Computed values

| Crystal | System | Functional | Remark | Core-level Zn 2p3/2 binding energy (from the vacuum level of the adsorbate-free surface, calibrated to one measured line) [eV] |
|---|---|---|---|---|
| pristine (10$\bar{1}$0)-oriented slab of wurtzite-phase ZnO | surface Zn atom (bonded to 3 O, and to F of the adsorbate; 1.0 Å below the adsorbate-free surface's top heavy atom; Zn-O 1.86 to 1.96 Å, Zn-adsorbate F 2.01 Å; one of 3 alike) beside the adsorbed product of the step WF5* → WF4* + F* (earlier: WF6 dissociates at its bond to F), coverage 0.75 per nm² | HSE06 ΔSCF on r²SCAN+rVV10 geometries | its lab check passed, but had no case like this; its calibration, in a metal, may not carry over; the product may have lower forms | 1026.35 |